Computed values

Compound	System	Method	Remark	E_seg^FS (substitutional site in bulk Al → as-cleaved surface site, negative = bound) [eV]
Cd at the Σ5 (210)[001] symmetric tilt grain boundary in fcc Al	one solute atom per 0.89 nm²	r2SCAN meta-GGA	not checked against measurements	-0.85